PBEsol gives ZnTeO4 [P2/c] (+3.6% biaxial strain in the (010) plane) a cell volume per atom of 11.6 Å3/atom.
TASK predicts that Ga<sub>2</sub>GeTe<sub>4</sub> [C2/m] has a density of states within about 0.2 eV of the Fermi energy of 0.216 states/eV per atom.
HSE06 predicts that SrYPb4 [I-4m2] has a density of states within about 0.2 eV of the Fermi energy of 0.556 states/eV per atom.
DD-RSH-CAM+SOC predicts that rubidium potassium aluminum fluoride (RbKAlF<sub>5</sub>) [Pmmm] has a calculated minimum direct band gap of 13.51 eV.